Computed values

Calculations on Ti2ZnGe (space group P4/mmm) with DFT (LDA) yield a volume per atom of 14.5 A^3/atom.
With rev-vdW-DF2, we obtain for tetragonal Ti4CN2 (space group I4/mmm, No. 139) a DOS within ~0.2 eV of E_F of 0.614 states/eV per atom.